Simulation summary

When CuAu-ordered copper aluminum diselenide is calculated with r2SCAN+rVV10, the Cu root mean square displacement (1D RMSD) at 298 K is 0.154 Å, the Al root mean square displacement (1D RMSD) at 298 K is 0.115 Å and the Se root mean square displacement (1D RMSD) at 298 K is 0.122 Å.

We ran DFT-r2SCAN on trigonal ZnGaAlF6 [P312] and found that its Zn root mean square displacement (1D RMSD) at 298 K is 0.126 Å, its Ga root mean square displacement (1D RMSD) at 298 K is 0.193 Å, its Al root mean square displacement (1D RMSD) at 298 K is 0.117 Å and its F root mean square displacement (1D RMSD) at 298 K is 0.144 Å.